Simulation summary

Calculations on the recoil ejection of AlO from the surface of initially adsorbate-free Al(111) slab with O added at an areal density of 21.8 nm⁻² (outward normal recoil on the AlO moiety as a whole, bridging ligands shared with neighbours included, surface coordination 4 Al-Al/3 Al-O/2 O-Al, Al 0.66 Å down from the highest atom, 0.83 nm² surface cell, 0 K) with DFT (r2SCAN) yield an average QTAIM charge of the Al atoms directly bonded to it before the impulse of 2.32 e and an average QTAIM charge of the O atoms directly bonded to it before the impulse of -1.66 e.
With r2SCAN ΔSCF on r2SCAN+rVV10 geometries, we obtain for a surface Ga atom (bonded to 3 N, and to C of the adsorbate; 0.1 Å above the adsorbate-free surface's top heavy atom) beside intact adsorbed CO on pristine GaN(10-10) (surface coverage 1.01 nm⁻²) (remark: its lab check passed, but had no case like this; its calibration, in a metal, may not carry over) a Ga 2p3/2 binding energy (referenced to the vacuum level of the adsorbate-free surface, calibrated to one measured line) of 1121.92 eV.
With DFT (r2SCAN), we obtain for Cl on O's site in amorphous In-Ga-Zn oxide (In:Ga:Zn = 2:1:2) (remark: a learned potential made the glass; not checked against measurements; some of the neutral vacancies are shallow in r2SCAN, and may ionise in a larger cell) a standard deviation over sites of the Fermi level, counted upwards from the conduction band minimum, at which the ion takes two electrons and parts into a neutral O vacancy and a distant ion (charge +1) of 0.27 eV.
With r2SCAN with half a core hole, we obtain for an O atom (neighbours Ga at 1.87 Å (which has 4 O), Ga at 1.87 Å (4 O), Zn at 1.92 Å (4 O); 3.9 Å from the defect) at an O vacancy (charge 0; the missing O was bonded to 3 Ga; nearest metals Ga at 1.4 Å, Ga at 2.2 Å, Ga at 2.8 Å, Zn at 3.3 Å and Ga at 3.3 Å) in a-GaZnO (Ga:Zn = 2:1) (broadening = 1 eV, energy calibrated to expt. ZnO peak) (remark: not checked against measurements; a learned potential made the glass) an O K-edge XANES peak height (absolute cross section, peak 1 of 5) of 1.06 Mb, a X-ray absorption cross-section σ at the 2nd of 5 O K-edge peaks of 1.05 Mb, a σ_abs at the 3rd of 5 O K-edge peaks of 0.76 Mb, an O K-edge absorption cross section at the 4th of 5 peaks of 0.77 Mb and an O K-edge absorption cross section at the 5th of 5 peaks of 0.68 Mb.
Calculations on an O atom (bonded to C and Si; one of 2 alike) of intact adsorbed Si(OMe)4 on bare Cu(111) slab (surface coverage 1.14 nm⁻²) with PBEsol ΔSCF on r2SCAN+rVV10 geometries (remark: not checked against measurements; the hole is probably overscreened in this small cell) yield a core-level O 1s binding-energy shift (relative to O bonded to C and Si in gaseous Si(OMe)4, after adding the adsorbate-free surface's work function) of -0.08 eV.
Calculations on a substitutional technetium atom (Tc_Ge) in diamond-cubic Ge (total magnetization (μB): 1 for q = 0, 0 for q = -1) with HISS + one-dimensional multiphonon theory with HSE06 coupling (remark: from an extrapolated curve; other routes probably dominate; such values missed their lab check badly, and real capture can be far faster) yield a direct NMP hole capture cross section, 300 K, charge state -1 of 5.3e-23 cm².
With hybrid DFT (HSE06), we obtain for Nb on Hf's site next to interstitial O in monoclinic HfO2 (P21/c) (charge 0, spin 1/2, about C1 symmetry, nucleus: Nb with 7 O at 1.93 to 2.33 Å, part of the defect, 3.66 Å from the atom with the most spin) (remark: transition-metal guests' couplings missed their lab check; this charge is never the stable one) a smallest-magnitude principal value of the ⁹³Nb hyperfine tensor of 0.09 MHz, a ⁹³Nb HFC principal value (middle in magnitude) of -0.53 MHz, a ⁹³Nb HFC principal value (largest in magnitude) of 0.84 MHz and a core-polarisation contribution to A_iso(⁹³Nb) of 0.06 MHz.
With LAK on r2SCAN geometries, we obtain for an In atom (bonded to 5 O; 3.54 Å from the defect) at an O vacancy (charge 0; the missing O was bonded to 1 Ga and 3 Zn; nearest metals Ga at 1.4 Å, Zn at 1.7 Å, Zn at 1.8 Å, Zn at 2.5 Å and Zn at 3.5 Å) in amorphous InGaZnO_x (In/Ga/Zn molar ratio 1/3/6) (remark: such values missed their lab check, which had only other elements; a learned potential made the glass; the sign means little, as η is near 1) a ¹¹⁵In nuclear quadrupole coupling constant (C_Q) of -140 MHz.
With PBEsol on HSE06 geometries, we obtain for an indium–antimony defect pair (In_Sn–Sb_Sn) in tetragonal rutile SnO2 (charge +1, spin 1/2, about Cs symmetry, nucleus: Sb with 6 O at 1.96 to 2.01 Å, part of the defect, 5.08 Å from the atom with the most spin) (remark: the isotropic part lacks core polarization; in a test radical the isotropic part was over 25% off the all-electron value) a ¹²¹Sb isotropic hyperfine parameter a of -5.02 MHz and an anisotropic HFCC A_dip(¹²¹Sb) (with A∥ = A_iso + 2A_dip) of 0.10 MHz.
Calculations on a nitrogen–strontium defect pair (N_O–Sr_Zr) in m-ZrO2 (charge +2, spin 1/2, on the O site with 3 Zr at a mean 2.09 Å, about C1 symmetry, nucleus: N with 2 O at 1.34 to 1.36 Å and 2 Zr at 2.41 to 2.63 Å, part of the defect and with the most spin) with DD-PBE0 on HSE06 geometries yield an a_iso(¹⁴N) of 37.7 MHz, a dipolar hyperfine coupling T of ¹⁴N (A∥ = A_iso + 2T) of 39.5 MHz, an e²Qq/h (¹⁴N) of 4.95 MHz and a Voronoi spin population of the atom of 0.635 electrons.
With HSE06-D3(BJ)//r2SCAN+rVV10 with a ωB97M-V cluster correction, we obtain for the etch step (*O)SiF3 + SF4(g) → *OSF3 + SiF4(g) (SF4 breaking the last Si-O back bond; once the site has reacted with 1 HF) on geminal-silanol-terminated α-quartz SiO2(0001) (9.7 OH nm⁻²) (simulation cell of 1.44 nm²) (remark: not checked against measurements) an E_ads of the reactant (negative if bound) of -0.26 eV, a ΣE(isolated products) − ΣE(isolated reactants) of 0.58 eV and a final-state energy relative to the separated reactants (products still adsorbed) of 0.56 eV.
With PBEsol on r2SCAN+rVV10 geometries, we obtain for a metal-ferroelectric-metal stack of (001)-oriented P4mm KNbO3 and Au(001) electrodes at zero bias (16 cation layers, NbO2 below, KO above, fcc Au lattice-matched to the film, abrupt interfaces, monodomain, polarization oriented toward the top interface) (remark: not checked against measurements; sensitive to the k-mesh; a band edge is near the Fermi level in r2SCAN+rVV10, so carriers may spill into the film) an electric field across the film thickness (negative when opposing the polarisation) of 3.5 MV/cm.
With RPBE//r2SCAN+rVV10, we obtain for the ligand transfer F* + SnCl4 → Cl* + SnFCl3, which hands Cl to a top La atom (originally bonded to 9 F) on LaF3(0001) (surface area of 1.33 nm² per cell) (remark: r2SCAN+rVV10 missed its lab check on barriers; a lower path may exist) an energy barrier from the adsorbed state of 1.31 eV, a saddle-point energy relative to the separated reactants of 1.53 eV, a barrier for the reverse step, starting from the adsorbed products of 0.91 eV and an overall energy barrier, desorption included (largest energy rise from any state to any later state) of 1.53 eV.
With RPBE//rev-vdW-DF2, we obtain for loss of one H atom from adsorbed CH3CH2CH3 to the surface, forming CH3CHCH3* and H*, on Al-terminated Ni2Al3(10-11) (remark: the reactant is unbound in this method, so this means little) an activation energy from the adsorbed reactant of 1.25 eV.
With DFT (r2SCAN), we obtain for an O atom (bonded to 2 In and 1 Ga; 2.51 Å from the defect) at interstitial H (charge -1; as H on metal; nearest metals In at 1.9 Å, In at 1.9 Å, In at 2.8 Å, Ga at 3.0 Å and Ga at 3.1 Å) in amorphous InGaZnO_x (In/Ga/Zn molar ratio 2/3/1) (remark: such values missed their lab check; a learned potential made the glass; usually not the lowest form at this charge; includes a lasting rearrangement of the glass) a C_Q (e²qQ/h) of ¹⁷O of 6.45 MHz and an asymmetry parameter η of the electric field gradient tensor of 0.10.
With rev-vdW-DF2, we obtain for a single Re adatom on a free monolayer of MoS2, with one top S in 16 missing (unreacted with the surface) (remark: the same calculation in r2SCAN+rVV10 missed its lab check) an adatom binding energy Eb, free-atom reference (positive = bound) of 4.60 eV.
Calculations on an O atom (bonded to 3 In at 2.09 to 2.25 Å) in amorphous In-Zn oxide (In:Zn = 5:1) (defect-free, quenched sample 5) with HSE06 on r2SCAN geometries (remark: such values missed their lab check; a learned potential made the glass) yield a C_Q (e²qQ/h) of ¹⁷O of 3.87 MHz.
With ωB97M-V/SMD//B3LYP-D4, we obtain for the aqueous cleavage of the Si-O bond of Si(CH3)F2-OSiH3 (a cluster model of a low-k organosilicate) by H3PO4 (3 further explicit waters, etchant at 1 mol/L, associative path) (remark: this method missed its lab check) a Δ‡G at 25 °C (greatest increase from the reactants or any preceding local minimum) of 68.4 kJ mol⁻¹, a log10 of the Eyring rate constant per bond (s⁻¹) at 25 °C and 1 M etchant of 0.8 and a log10 of the dilute-limit bimolecular TST rate constant per bond in M⁻¹ s⁻¹ at 25 °C of 0.8.
With harmonic transition-state theory on optB88-vdW//rev-vdW-DF2, we obtain for the reaction hfac* + CH3OH* → Hhfac* + CH3O* on Rh(100) (Hhfac: hexafluoroacetylacetone (enol), hfac: hexafluoroacetylacetonate) (remark: the same calculation in rev-vdW-DF2 missed its lab check on barriers) a lg(k_rev/s⁻¹) at 300 °C, site-normalised, unit coverages of 11.0.
With binary-encounter-Bethe (BEB) theory on Hartree-Fock orbitals with an ωB97M-V threshold, we obtain for gaseous GeH2(C2H4) (name: (ethylene)dihydridogermanium) (remark: this method missed its lab check) a maximum total electron-impact ionization cross section of 10.0 Å².
With r2SCAN+rVV10, we obtain for the band of the scissor of CH2 bonded to C and Zn (one mode per cell) at the reacting site after the step ZnEt2 → ZnEt* + Et* on bare iridium (111) substrate (in-plane cell area of 1.0 nm²) (remark: not checked against measurements; noisy force constants; the product may have lower forms) an IR intensity per cell with the field normal to the surface of 0.5 km/mol.
Calculations on a boron interstitial defect (B_i) in Zr (P63/mmc) (in 1 bar B2H6 + 1 bar H2, provided no compound precipitates) with PBEsol on rescaled r2SCAN geometries (remark: the same calculation in r2SCAN missed its lab check on heats of solution; beyond the dilute limit, so only a formal value) yield a base-10 logarithm of the solid solubility of boron at 100 °C in atoms per matrix atom of 13.2, a base-10 logarithm of the solid solubility of boron at 400 °C in atoms per matrix atom of 9.6 and a base-10 logarithm of the solid solubility of boron at 800 °C in atoms per matrix atom of 8.1.
Calculations on an O atom (bonded to 1 In and 2 Ga at 1.83 to 2.10 Å) in a-InGaO (In:Ga = 1:5) (defect-free, melt-quenched sample 5) with HSE06 on r2SCAN geometries (remark: such values missed their lab check; a learned potential made the glass) yield a C_Q (e²qQ/h) of ¹⁷O of 5.30 MHz.
With HSE06 ΔSCF on r2SCAN geometries, we obtain for a nitrogen–silicon defect pair (N_O–Si_Al) in rhombohedral perovskite LaAlO3 (charge 0, atom: Si with 1 N at 1.79 Å and 5 O at 1.84 to 1.86 Å, part of the defect) (remark: such values missed their lab check; the frozen core may make Si's shifts 10 to 20% too large) a ΔEB(Si 2p) relative to Si_Al (q = +1) of -0.59 eV.
With hybrid DFT (HSE06), we obtain for Zr on Ga's site next to a vacancy of Ga in β-Ga2O3 (C2/m) (on the Ga site with 4 O neighbours at a mean 1.84 Å and the Ga site with 4 O neighbours at a mean 1.84 Å, net spin 1 μB at charge -1 and 0 μB at charge -2, in a metastable form at charge -1) (remark: it has rearranged away from the named sites; one charge is never the lowest (negative U)) a mass-weighted displacement ΔQ between charge states -1 and -2 of 2.64 amu^½ Å and a ΔR_max between charge states -1 and -2 of 0.14 Å.
With HSE06 on r2SCAN+rVV10 geometries, we obtain for tetragonal (P42/nmc) ZrO2 with La on 6.25% of the cation sites and Nb on 6.25% of the cation sites (clamped to the polar phase's (001) plane at 0% biaxial strain, in its own lowest orientation, one quasi-random Zr28La2Nb2O64 cell) (remark: not checked against measurements) a shift of the highest occupied level from its position in the polar Pca2_1 film, using anion alignment of -0.14 eV and an anion-aligned conduction band edge, with the polar Pca21 film's conduction band edge as zero of 0.06 eV.
With DFT (r2SCAN), we obtain for Te on Si's site next to a vacancy of Si in 3C-SiC (F-43m) (in the lowest form on its migration path) (remark: a rival form or path lies close; not checked against measurements) a relaxation volume in charge state +1 with the Fermi level at the valence band maximum of -1.3 Å3 and a relaxation volume (charge state +1, electron reservoir at the CBM) of -1.7 Å3.
With r2SCAN+rVV10, we obtain for the reaction O-SiMe3* + WF6 → O-WF5* + SiMe3F (inhibitor's displacement; following O-H* + SiMe3(NMe2) → O-SiMe3* + HNMe2; the grafted Si is bonded to one O of the surface) on hydroxylated (0001) surface of α-Al2O3 with a bridging OH density of 15.3 nm⁻² (A = 1.37 nm² per surface cell) (remark: not checked against measurements; other bonds change too) an energy change on going from the separated reactants to the separated products of -1.06 eV.
With r2SCAN ΔSCF on r2SCAN+rVV10 geometries, we obtain for a surface In atom (bonded to 3 As, and to O of the adsorbate; 0.3 Å below the adsorbate-free surface's top heavy atom) beside the adsorbed product of the step MeOH → OMe* + H* (MeOH dissociates at a bond to H) on bare InAs(110) (coverage 0.64 per nm²) (remark: its lab check passed, but had no case like this; the product may have lower forms) an In 3d5/2 relative binding energy (substrate line set to zero) of -0.25 eV, an In 3d5/2 core-level shift excluding final-state screening, relative to the same line of the substrate of -0.59 eV and a final-state relaxation term in BE(In 3d5/2) − BE(substrate In 3d5/2) of 0.34 eV.
Calculations on interstitial-type H defect near the boundary of non-crystalline Al2O3 on non-crystalline SiO2 (site in a-SiO2 at 0.7 Å from interface no. 1, bound to 1 O in the +1 state and to 2 Al in the -1 state) with DFT (r2SCAN) (remark: one site in one model; its depth differs with its charge; the same calculation in HSE06 missed its lab check) yield a U_eff (q = 0) of -3.01 eV.
Calculations on a Ga atom (bonded to 4 O at 1.86 to 1.88 Å) in amorphous In-Ga-Zn oxide (In:Ga:Zn = 2:1:3) (defect-free, quenched sample 6) with DFT (r2SCAN) (remark: such values missed their lab check; a learned potential made the glass) yield a C_Q(⁷¹Ga) of 10.0 MHz and an asymmetry parameter η of the electric field gradient tensor of 0.75.
Calculations on the reaction Pb* + NH3(g) → Pb(NH3)* at a top Pb atom (originally bonded to 7 F) on (111) surface of β-PbF2 (surface area of 1.35 nm² per cell) with ωB97M-V//r2SCAN+rVV10 (remark: not checked against measurements) yield a ligand uptake energy (negative = exothermic) of -0.53 eV.